Calculated properties

HSE06 on r²SCAN geometries run on crystalline InGaZnO4 (R3m) at a substitutional Se doping level of 1.4×10²¹/cm³ (Ga-site fraction 11.1%), Ga and Zn ordered into separate layers, periodic C_1h impurity centers in the neutral charge state, lattice vectors from r2SCAN before doping, SOC off (remark: not checked against measurements; another form is close in energy, and other methods may prefer it) finished: calculated ε̄_p(maj) − E_V of the in-gap Se p level, majority spin = 1.13 eV, calculated lower band edge of the majority-spin Se p defect band within the gap, above E_V = 1.12 eV, calculated upper band edge of the in-gap Se p level (majority spin) above the VB edge = 1.14 eV, filling fraction of the majority-spin Se p impurity level within the gap = 100 %, share on Se of the majority-spin Se p level in the gap = 44 %